{"compound": "alpha-Rh2As", "method": "DFT (PBEsol)", "elastic constant C44 [GPa]": 59.84, "Poisson's ratio (Hill)": 0.334, "longitudinal sound velocity v_l (polycrystalline) [km/s]": 5.665, "polycrystalline shear wave velocity [km/s]": 2.831, "Debye temperature from elastic constants [K]": 381.9}